First-principles data

DFT-PBEsol run on ordered Hf0.5Ti0.5C (Pmmn) (remark: without LO-TO splitting) finished: highest optical phonon frequency at Γ = 682 1/cm
DFT-r2SCAN run on LiVF6 (C2/m) (remark: without LO-TO splitting) finished: highest optical phonon frequency at Γ = 688 1/cm
DFT (LDA) run on B1 lead selenide, +2.4% biaxial strain in the (110) plane (remark: without LO-TO splitting) finished: highest optical phonon frequency at Γ = 58 1/cm; vs measured: unstrained PbSe (NaCl type, Fm-3m): zone-centre TO phonon = 44 cm⁻¹ (77 K)
DFT-r2SCAN run on alpha-cadmium sulfate (remark: without LO-TO splitting) finished: highest optical phonon frequency at Γ = 1110 1/cm